Computed values

When SrPbO$_{3}$ (strontium plumbate) (Pm$\bar{3}$m, #221) is calculated with r²SCAN with spin-orbit coupling, the band gap calculated with r2SCAN including spin-orbit coupling is 0.00 eV.
When La2IrAs (R-3m) is calculated with r²SCAN with spin-orbit coupling, the band gap calculated with r2SCAN including spin-orbit coupling is 0.00 eV and the topologically nontrivial band gap (r2SCAN) is 0.00 eV.
When the calcium tin arsenide CaSn$_{2}$As$_{2}$ (R$\bar{3}$m, #166) is calculated with r²SCAN with spin-orbit coupling, the band gap calculated with r2SCAN including spin-orbit coupling is 0.00 eV.
When BaAuSb (P-6m2) is calculated with r²SCAN with spin-orbit coupling, the band gap calculated with r2SCAN including spin-orbit coupling is 0.00 eV and the topologically nontrivial band gap (r2SCAN) is 0.00 eV.
We ran r²SCAN with spin-orbit coupling on the Sr-Pb-Bi compound SrPb$_{2}$Bi$_{2}$ (P$\bar{3}$m1, #164) and found that its band gap calculated with r2SCAN including spin-orbit coupling is 0.00 eV.
When the thorium copper bismuth oxide ThCuBiO (P4/nmm, #129) is calculated with r²SCAN with spin-orbit coupling, the band gap calculated with r2SCAN including spin-orbit coupling is 0.00 eV and the topologically nontrivial band gap (r2SCAN) is 0.00 eV.
When ReAlSi (Ibam) is calculated with r²SCAN with spin-orbit coupling, the band gap calculated with r2SCAN including spin-orbit coupling is 0.45 eV.
We ran r²SCAN with spin-orbit coupling on the calcium gold bismuth antimonide Ca$_{2}$Au$_{2}$BiSb (P3m1, #156) and found that its band gap calculated with r2SCAN including spin-orbit coupling is 0.00 eV and its topologically nontrivial band gap (r2SCAN) is 0.00 eV.
When the lead bismuth selenide PbBi$_{2}$Se$_{4}$ (R$\bar{3}$m, #166) is calculated with r²SCAN with spin-orbit coupling, the band gap calculated with r2SCAN including spin-orbit coupling is 0.11 eV and the topologically nontrivial band gap (r2SCAN) is 0.00 eV.
We ran r²SCAN with spin-orbit coupling on TlIrBr6 (R-3) and found that its band gap calculated with r2SCAN including spin-orbit coupling is 0.00 eV and its topologically nontrivial band gap (r2SCAN) is 0.00 eV.
When the Mg-Hf-Ni-Bi compound MgHfNi$_{2}$Bi$_{2}$ (P$\bar{4}$m2, #115) is calculated with r²SCAN with spin-orbit coupling, the band gap calculated with r2SCAN including spin-orbit coupling is 0.00 eV.
We ran r²SCAN with spin-orbit coupling on the strontium thorium nitride SrThN$_{2}$ (R$\bar{3}$m, #166) and found that its band gap calculated with r2SCAN including spin-orbit coupling is 0.92 eV.